DFT results

Crystal  Space group  Functional  Calculated energy band gap [eV]
GaAl2RhO6  R3  DFT-HSE06  4.31
Ca3ScAlSiS8  P2_1/c  DFT-HSE06  3.18
Ti8Ge16O47Se  P1  DFT-HSE06  3.46
Ag15Hg(AsO4)(SO4)3Te4  R3  DD-r²SCANH with spin-orbit coupling  1.26
SnB4O7  Cc  DFT-HSE06  4.53
(NH4)3Ti4O6F7  C2  DFT-HSE06  3.61
AlIrTe4  P2/m  r²SCAN+D4  0.00
TiSi5N8  Pm  DFT-HSE06  3.46
Ba2AgO3  Immm  r²SCAN+rVV10  0.20
PX-phase PbTiO3  -  DFT-HSE06  3.61
La3AlBr3  I4132  r²SCAN+rVV10  0.00
Ni2InSb  Pmma  r²SCAN+rVV10  0.00